First-principles data

According to DFT (PBE), ScNb3 (P2/m) (-3% uniaxial strain along [100]) has a near-Fermi-level density of states (DOS, window half-width ≈ 0.2 eV) of 1.351 states/eV per atom and a uniaxial stress (tension positive) of -2.467 GPa. According to DFT (PBEsol), elemental bismuth-IV (Cmce, orthorhombic) (+1% (100) biaxial strain) has a near-Fermi-level density of states (DOS, window half-width ≈ 0.2 eV) of 0.567 states/eV per atom and a mean biaxial stress (tension positive) of 0.667 GPa. At the DFT (PBE) level, InAl2 (I4/mmm, tetragonal) (at p = 8 GPa) shows a near-Fermi-level density of states (DOS, window half-width ≈ 0.2 eV) of 0.407 states/eV per atom. At the DFT-LDA level, PdPtSbSn (P3m1, trigonal) shows a near-Fermi-level density of states (DOS, window half-width ≈ 0.2 eV) of 0.431 states/eV per atom and a ⟨vF⟩ of 7.195 10⁵ m/s. According to DFT (PBEsol), C54 TiGe2 (Fddd) (+0.75% uniaxial strain along [010]) has a near-Fermi-level density of states (DOS, window half-width ≈ 0.2 eV) of 0.360 states/eV per atom, an E_strained − E_unstrained of 0.632 meV atom⁻¹ and a uniaxial stress (tension positive) of 1.894 GPa. At the r2SCAN meta-GGA level, MoSn2Te6 (R-3, rhombohedral) shows a near-Fermi-level density of states (DOS, window half-width ≈ 0.2 eV) of 0.575 states/eV per atom. According to r2SCAN meta-GGA, MnFePt3Ni3 (P-4m2, tetragonal) (+3% (001) biaxial strain) has a near-Fermi-level density of states (DOS, window half-width ≈ 0.2 eV) of 0.438 states/eV per atom, a spin polarisation in the vicinity of the Fermi level of -32.88 %, a maximum spin magnetic moment on a single atom of 3.981 μ_B, an E_strained − E_unstrained of 17.75 meV atom⁻¹ and a mean biaxial stress (tension positive) of 6.772 GPa. At the DFT (PBEsol) level, TaW2Ti (Pmmm, orthorhombic) shows a near-Fermi-level density of states (DOS, window half-width ≈ 0.2 eV) of 1.212 states/eV per atom, a ⟨vF⟩ of 4.528 10⁵ m/s, a ħω_p (directional average) of 7.493 eV and an orientationally averaged ρλ figure of merit of 5.049 10⁻¹⁶ Ω m². According to r²SCAN+D3(BJ)-ATM, Sr2HfNbO6 (P4/mmm, tetragonal) has a near-Fermi-level density of states (DOS, window half-width ≈ 0.2 eV) of 0.230 states/eV per atom. According to DFT (PBEsol), CoNi2Cu2 (R3m, rhombohedral) (+0.75% (0001) biaxial strain) has a near-Fermi-level density of states (DOS, window half-width ≈ 0.2 eV) of 0.975 states/eV per atom, a spin polarisation in the vicinity of the Fermi level of -52.41 %, a maximum spin magnetic moment on a single atom of 1.655 μ_B, an E_strained − E_unstrained of 1.578 meV atom⁻¹ and a mean biaxial stress (tension positive) of 3.032 GPa. According to DFT (PBE), B2NSb (R3m) has a near-Fermi-level density of states (DOS, window half-width ≈ 0.2 eV) of 0.201 states/eV per atom and a ⟨vF⟩ of 4.151 10⁵ m/s. According to r2SCAN meta-GGA, CuCo7 (P4/mmm, tetragonal) has a near-Fermi-level density of states (DOS, window half-width ≈ 0.2 eV) of 0.689 states/eV per atom, a spin polarisation in the vicinity of the Fermi level of -63.23 % and a maximum spin magnetic moment on a single atom of 1.891 μ_B. According to DFT (PBEsol), Sc2ZrAs2Se2 (Pmmm, orthorhombic) has a near-Fermi-level density of states (DOS, window half-width ≈ 0.2 eV) of 0.388 states/eV per atom. According to DFT (PBE), InPb2ReO6 (Fm-3m, cubic) has a near-Fermi-level density of states (DOS, window half-width ≈ 0.2 eV) of 0.326 states/eV per atom, a spin polarisation in the vicinity of the Fermi level of 98.45 % and a maximum spin magnetic moment on a single atom of 1.559 μ_B. According to DFT (PBEsol), InAuP2 (P-4m2) has a near-Fermi-level density of states (DOS, window half-width ≈ 0.2 eV) of 0.234 states/eV per atom and a ⟨vF⟩ of 6.145 10⁵ m/s. According to DFT (PBE), AgCuAl2 (R3m, rhombohedral) (+2% (11-20) biaxial strain, out-of-plane dimension fixed) has a near-Fermi-level density of states (DOS, window half-width ≈ 0.2 eV) of 0.308 states/eV per atom, an E_strained − E_unstrained of 8.250 meV atom⁻¹ and a mean biaxial stress (tension positive) of 4.069 GPa.